1. Ca2In2O5 (Ima2): DFT-r2SCAN mean electron effective mass 0.35 m_e
2. Mo2S3Se5W2 (Cm): r2SCAN+D3(BJ) (remark: doubtful) mean electron effective mass 0.60 m_e